* Fe4V3Ti in P4/mmm, #123: r2SCAN V–Fe nearest-neighbor distance 2.52 Å, Ti–Fe nearest-neighbor distance 2.62 Å
* MnLiNaSe2 in P3m1, #156: r2SCAN Mn–Se nearest-neighbor distance 2.50 Å, Li–Se nearest-neighbor distance 2.51 Å, Na–Se nearest-neighbor distance 2.96 Å
* Cl3F in Cmc21: r2SCAN+rVV10 Cl–F nearest-neighbor distance 1.72 Å, minimum Cl–Cl interatomic distance 2.02 Å
* AuNiLaGe2 in P4/nmm, #129: r2SCAN Ni–Ge nearest-neighbor distance 2.35 Å, Au–Ge nearest-neighbor distance 2.67 Å, La–Ge nearest-neighbor distance 3.22 Å